DFT results

Q: What does LDA give for Lu₂Ba₃O₆ in I4/mmm?
A: The directionally averaged hole effective mass (harmonic mean) is 1.695 m_e.

Task: estimate the mBEEF result for TiSiC₂ in Pmn2₁ (remark: doubtful).
Answer: directionally averaged hole effective mass (harmonic mean) 1.367 m_e

Q: What does PBEsol give for MgCs₂ICl₃ in Immm?
A: The directionally averaged hole effective mass (harmonic mean) is 1.211 m_e and the highest Γ-point phonon frequency of the simulation cell is 257.1 1/cm.

Q: What does LDA give for MgSr₂Te₃ in P3̄m1?
A: The directionally averaged hole effective mass (harmonic mean) is 0.294 m_e.

Task: estimate the TASK result for SnSi5 in P3m1.
Answer: directionally averaged hole effective mass (harmonic mean) 0.188 m_e

Q: What does r²SCAN+D3(BJ) give for BiSb₃Te₆ in Pm?
A: The directionally averaged hole effective mass (harmonic mean) is 0.107 m_e, the highest Γ-point phonon frequency of the simulation cell is 168.0 1/cm and the alloy formation enthalpy from the R3̄m parent compounds Sb₂Te₃ and Bi₂Te₃ is 1.641 meV per atom.

Q: What does TASK give for LiAlS2 in P-3m1?
A: The directionally averaged hole effective mass (harmonic mean) is 1.000 m_e.

Task: estimate the PBEsol result for Zn₂Cd₂S₃Se in Pmm2.
Answer: directionally averaged hole effective mass (harmonic mean) 0.288 m_e, G_VRH 23.28 GPa, Young's modulus (Voigt–Reuss–Hill average) 62.51 GPa, Poisson's ratio νH in the Hill approximation 0.343 and longitudinal wave velocity of the polycrystalline aggregate 4.468 km s⁻¹

Q: What does PBEsol give for HgCdBe₂Se₄ in I4̄?
A: The directionally averaged hole effective mass (harmonic mean) is 0.327 m_e, the G_VRH is 28.86 GPa, the Young's modulus (Voigt–Reuss–Hill average) is 75.27 GPa, the elastic stiffness coefficient c11 is 94.37 GPa and the elastic stiffness coefficient c12 is 53.52 GPa.

Q: What does PBEsol give for HgZn₂PbS₄ in I4̄2m?
A: The directionally averaged hole effective mass (harmonic mean) is 0.993 m_e and the highest Γ-point phonon frequency of the simulation cell is 290.8 1/cm.

Task: estimate the HSE06 result for MgTa₂O₆ (magnesium tantalate) in C2/m (remark: doubtful).
Answer: directionally averaged hole effective mass (harmonic mean) 2.391 m_e

Task: estimate the r²SCAN+D3(BJ) result for KB₃S₅ in P1 (remark: doubtful).
Answer: directionally averaged hole effective mass (harmonic mean) 4.396 m_e

Q: What does PBEsol give for CaSrO₂ in Pnma?
A: The directionally averaged hole effective mass (harmonic mean) is 1.280 m_e.

Q: What does LDA give for NbAu₃Te₄ in P4̄3m?
A: The directionally averaged hole effective mass (harmonic mean) is 0.296 m_e.

Task: estimate the rev-vdW-DF2 result for ZnCaO₂ in Cmcm.
Answer: directionally averaged hole effective mass (harmonic mean) 1.123 m_e

Q: What does rev-vdW-DF2 give for InGaSe3 in Cc?
A: The directionally averaged hole effective mass (harmonic mean) is 0.290 m_e.